clean wurtzite ZnO(10-10) surface, recoil ejection of O from the surface, kick 50° from the outward normal at a random open azimuth to the O atom, which has 3 O-Zn bonds to the surface and is outermost, 1.34 nm² cell at 0 K, one trajectory after a recoil of 9.661 eV by r2SCAN molecular dynamics (remark: may be off, as the trajectory didn't conserve energy well) → surface-normal KE of O (t = 7.75 fs) 3.82 eV, surface-normal KE of O (t = 15.37 fs) 2.89 eV, surface-normal KE of O (t = 25.42 fs) 1.75 eV, surface-normal KE of O (t = 36.67 fs) 1.12 eV, surface-normal KE of O (t = 52.91 fs) 0.60 eV, surface-normal KE of O (t = 74.55 fs) 0.38 eV
bare (-111)-oriented monoclinic HfO2 surface, recoil ejection of O from the surface, kick 50° from the outward normal at a random open azimuth to the O atom, which has 2 O-Hf bonds to the surface and is outermost, 1.31 nm² cell at 0 K, one trajectory after a recoil of 16.11 eV by r2SCAN molecular dynamics → surface-normal KE of O (t = 5.99 fs) 5.03 eV, surface-normal KE of O (t = 13.85 fs) 2.87 eV, surface-normal KE of O (t = 22.92 fs) 2.20 eV, surface-normal KE of O (t = 33.45 fs) 1.64 eV, surface-normal KE of O (t = 45.4 fs) 1.15 eV, surface-normal KE of O (t = 59.94 fs) 0.86 eV